Within r2SCAN+rVV10, Sb4As3 [R-3m, no. 166] is found to have a density ρ of 6.33 g/cm³, an energy relative to the most stable decomposition products of 18 meV/atom, a cohesive energy of 2.90 eV per atom and a DOS at the Fermi level of 0.11 per eV per atom.
Within BEEF-vdW, on RPBE's structures, the (10-10) surface of Zr5CuSb3 [P63/mcm, no. 193] is found to have a BEEF-vdW hydrogen adsorption energy E_ads of -0.97 eV.
La3Cu4Si4 [Immm, no. 71] was studied in r²SCAN, where its bulk modulus K equals 97 GPa.
CuPtS2 [C2/m] was studied in HSE, where its calculated band gap equals 0.5 eV.
Interstitial H in SrAg2 [Imma] was studied in r²SCAN, where its H binding energy (one added atom) equals -0.11 eV, its ΔV_rel(H_i) equals 2.3 Å³ and its change in total magnetic moment of the cell on adding one H atom equals 0.00 μB.
K2PbIn2O6 [C2/m, no. 12] was studied in HSE06 with spin-orbit coupling, where its calculated band gap equals 3.1 eV.
Within r2SCAN+rVV10, Zn2VN3 [Cmc21, no. 36] is found to have a G of 66 GPa and a Young's modulus of 176 GPa.
Within RPBE, the (0001) surface of Zr6N [P-31m, no. 162] (slab: large) is found to have a H adsorption energy (RPBE) of -1.036 eV.